Crystal	System	Theory	Remark	net spin moment of the cell at charge -2 [μ_B]	d(O–Si), shortest bond of the O atom, q = -2 [Å]	IAO charge of the O atom, charge state -2 [e]
interstitial O near the interface of SiO2 on Si0.5Ge0.5(001) strained to Si	0.3 Å into the amorphous SiO2 from interface 1, bonded to 2 Si at charge 0, bonded to 2 Si at charge -2	DFT-HSE06	one site in one model; its rebonding leaves an atom further out short of a bond	0.00	1.624	-0.93